Simulation summary

* 8-cation-layer unsupported (101) slab of polar Pmn2_1 HfO₂, indices referred to a 3.4 × 5.1 × 3.8 Å cell, clean surfaces, faces labeled by the as-cut polarization: r²SCAN+rVV10 (remark: not checked against measurements; the film left that phase as it relaxed, and what it became depends on the search) cation layer 1–2 spacing (numbering from the +P face) 2.718 angstrom, cation layer 2–3 spacing (numbering from the +P face) 2.624 angstrom, cation layer 3–4 spacing (numbering from the +P face) 2.635 angstrom, cation layer 4–5 spacing (numbering from the +P face) 2.631 angstrom, cation layer 5–6 spacing (numbering from the +P face) 2.596 angstrom, cation layer 6–7 spacing (numbering from the +P face) 2.571 angstrom